Simulation summary

Compound & Functional & Remark & Area-specific resistance [fΩ m²] & Mean reflection coefficient for electrons [%] & G/A (Landauer) [×10¹⁵ S/m²] \\
\hline
the Σ53 (950)[001] symmetric tilt grain boundary in bcc Mo & PBEsol + Landauer transport & the same calculation in r2SCAN missed its lab check & 0.785 & 49.4 & 0.6292 \\